Calculated properties

| Formula | Symmetry | Method | Result |
|---|---|---|---|
| Cr$_{2}$BrCl$_{3}$ | Pm, No. 6 | r²SCAN+U+rVV10 | in-plane electron effective mass 1.7 m_e; DOS effective mass m$_{d}$* of the conduction band 4.0 m_e; conduction band effective density of states N$_{c}$ at 300 K 2e+20 per cm³; splitting between the lowest CB and the next like-spin CB 0.03 eV; hole eff. mass 3.7 m_e; m$_{h}$* (∥ layers) 3.4 m_e |
| La$_{2}$Pt$_{6}$GeB | I4mm, No. 107 | r2SCAN meta-GGA | unscreened Drude ħω_p 3.81 eV; lowest unscreened intraband plasma energy over electric-field directions 3.23 eV; lowest-energy plasmon 12.83 eV; −Re(ε)/Im(ε) at a wavelength of 633 nm 0.22; solar absorptance at zero transmittance 42 %; daylight transmittance of a 10 nm film 22 % |